TiPd2Cu (Pmmn) by DFT-r2SCAN => reflectance (450 nm) 52 %, reflectance (550 nm) 56 %, reflectance (633 nm) 58 %, reflectance (650 nm) 58 %
CaC<sub>2</sub>O<sub>4</sub> (C2/m, #12) by r2SCAN shifted to the HSE06 gap => refractive index at 589 nm (along b) 1.44, refractive index at 589 nm (at 3° from c) 1.53, refractive index at 589 nm (nearly perpendicular to the bc plane) 1.62
BaNi(PO<sub>4</sub>)<sub>2</sub> (P-3, #147) by r2SCAN+U => electron density of states mass 26 m_e, effective density of conduction states at 300 K 3.3e+21 per cm³, distance to the next conduction band 0.00 eV, hole mass 4.6 m_e, hole density of states mass 17 m_e, effective density of valence states at 300 K 1.7e+21 per cm³
lithium indium chromium fluoride (LiIn<sub>2</sub>CrF<sub>6</sub>) (Fm-3m, #225) by r2SCAN+U => net magnetic moment 0.30 μB/atom
C<sub>10</sub>H<sub>4</sub>N<sub>4</sub>S<sub>2</sub> (P2<sub>1</sub>/c, #14) by r2SCAN+rVV10 => mean Bader basin volume (C) 9.3 Å³, mean Bader basin volume (H) 6.6 Å³, mean Bader basin volume (N) 16.0 Å³, mean Bader basin volume (S) 20.4 Å³
Zn2SnSiP4 (I-4) by r2SCAN with spin–orbit coupling => valence split off energy 0.073 eV, valence spin splitting 0.00 meV, conduction spin splitting 0.00 meV
francium americium tungsten oxide (FrAmW<sub>2</sub>O<sub>8</sub>) (P-1, #2) by r2SCAN+U => formation energy -2.53 eV/atom
magnesium tin phosphide (MgSnP) (C2/m, #12) by r2SCAN+rVV10 => formation energy -0.38 eV/atom
Er-Ni-Sn compound Er<sub>2</sub>Ni<sub>2</sub>Sn (P4/mbm, #127) by DFT-r2SCAN => states at the Fermi level 0.54 per eV per atom
cesium zinc bismuth hydride (Cs<sub>2</sub>ZnBiH) (P2<sub>1</sub>/m, #11) by r2SCAN+rVV10 => energy above hull 29 meV/atom, cohesive energy 2.02 eV/atom, density 4.98 g/cm³, formation energy with spin-orbit coupling -0.386 eV/atom
CaVAsO<sub>6</sub> (P-31c, #163) by DFT-r2SCAN => r2SCAN gap without the coupling 1.97 eV
BaYSe2 (R-3m) by r2SCAN+rVV10 => interband ε2 (3 eV) 0.38, interband ε2 (5 eV) 5.6